- Ru(10-15): cyclo[CCCH(O)CHCH]* → cyclo[CCCCH(O)CH]* + H*: optB88-vdW//rev-vdW-DF2 (remark: not checked against measurements) reaction energy relative to isolated adsorbed species, without coadsorbate interactions 0.13 eV
- CH3NCH2* + O* → CH3NCH* + OH* step on the (111) surface of Mo: RPBE//rev-vdW-DF2 (remark: not checked against measurements) reaction energy relative to isolated adsorbed species, without coadsorbate interactions 0.43 eV
- reaction Pt(MeCp)(CH3)3* → Pt(MeCp)(CH2)(CH3)2* + H* on Pt(111): optB88-vdW//rev-vdW-DF2 (remark: this method puts whole depositions too far uphill) reaction energy relative to isolated adsorbed species, without coadsorbate interactions -1.38 eV
- *Co(CH2CHCH2) → *Co(CH2CHCH) + *H on CoSi2(111) (Si-terminated): rev-vdW-DF2 (remark: this method puts whole depositions too far uphill) reaction energy relative to isolated adsorbed species, without coadsorbate interactions 0.45 eV
- a-SiO2 with 4.1 OH/nm², reaction O-H* + O-SiHCl2* → (O)2SiHCl* + HCl (later ligand exchange; following O-H* + SiHCl3 → O-SiHCl2* + HCl; the grafted Si is bonded to one O of the surface), 1.45 nm² surface cell: ωB97M-V//r2SCAN+rVV10 with a CCSD(T) cluster correction (remark: not checked against measurements; one patch of a glass that a learned potential made) reaction energy including product desorption 0.21 eV, reaction energy with products still adsorbed -0.11 eV, E_des of the gaseous product 0.32 eV
- surface reaction of acac ligands with adsorbed NH3 to adsorbed Hacac and NH2 on Ir(211), Hacac: acetylacetone (enol), acac: acetylacetonate: rev-vdW-DF2 (remark: not checked against measurements) reaction energy relative to isolated adsorbed species, without coadsorbate interactions -0.02 eV
- clean copper (111) surface, reaction EtSH → SH* + C2H5* (EtSH = ethanethiol), 0.88 nm² supercell: RPBE//r2SCAN+rVV10 (remark: not checked against measurements) energy of the adsorbed products relative to the separated reactants 0.48 eV
- elementary step NH2N* → NHN* + H* at the N/Ti-terminated (100) surface of TiN: RPBE//rev-vdW-DF2 (remark: not checked against measurements) reaction energy relative to isolated adsorbed species, without coadsorbate interactions 0.26 eV
- amorphous Si3N4, surface groups: 4.3 NH2/nm² + 4.3 NH/nm², reaction Ru(tmm)(CO)3 → Ru(tmm)(CO)2* + CO (Ru(tmm)(CO)3 = tricarbonyl(trimethylenemethane)ruthenium) at a full inhibitor layer of butylamine (bound by BuNH2 → C4H11N*; 1.7 per nm²), 1.16 nm² supercell: optB88-vdW//r2SCAN+rVV10 (remark: not checked against measurements; its edge-sharing tetrahedra may be unusually reactive; one patch of a glass that a learned potential made; the reference layer relaxed to a lower form; the slab has a lower form) energy of the adsorbed products relative to the separated reactants 0.11 eV, energy of the separated products relative to the separated reactants 0.28 eV
- scission of surface-bound Al(CH3)Cl into surface-bound AlCl and CH3 on the Al termination of θ-CuAl2(001): optB88-vdW//rev-vdW-DF2 (remark: this method puts whole depositions too far uphill) reaction energy relative to isolated adsorbed species, without coadsorbate interactions 0.40 eV
- native oxide of tungsten, modeled as amorphous WO3 with 4.1 OH per nm², reaction Hf(NEtMe)4 → Hf(NEtMe)3* + NEtMe* (Hf(NEtMe)4 = tetrakis(ethylmethylamido)hafnium), 1.46 nm² supercell: rev-vdW-DF2//r2SCAN+rVV10 (remark: not checked against measurements; one patch of a glass that a learned potential made) ΔEr for forming the adsorbed products from the non-interacting reactants, with the surface annealed -2.03 eV
- *RhH(CO) → *Rh(CO) + *H over Rh(111): r2SCAN+rVV10//rev-vdW-DF2 (remark: this method puts whole depositions too far uphill; the slab's lower magnetic state isn't used) reaction energy relative to isolated adsorbed species, without coadsorbate interactions 0.09 eV
- reaction SiF* → F* + Si* on Si/Ti-terminated C54-TiSi2(131) (axes a < b < c): r2SCAN+rVV10//rev-vdW-DF2 (remark: not checked against measurements) reaction energy relative to isolated adsorbed species, without coadsorbate interactions -0.81 eV
- clean tungsten (110) surface, reaction Hf(NMe2)4 → C8H23HfN4* + H* (by C-H scission; Hf(NMe2)4 = tetrakis(dimethylamido)hafnium) at a full inhibitor layer of 1-hexyne (bound by BuCCH → C6H9* + ½ H2; 5.4 per nm²), less one molecule per cell,, 1.48 nm² supercell: r2SCAN+rVV10 (remark: not checked against measurements; a product has no bond to the surface, and might desorb) energy of the adsorbed products relative to the separated reactants 0.13 eV